Calculated properties

When a single-atom F adsorbate on free-standing monolayer 2H-MoS₂ at −2% biaxial strain is calculated with rev-vdW-DF2 (remark: not checked against measurements), the E_f(q = 0), F₂ gas reference is -0.53 eV.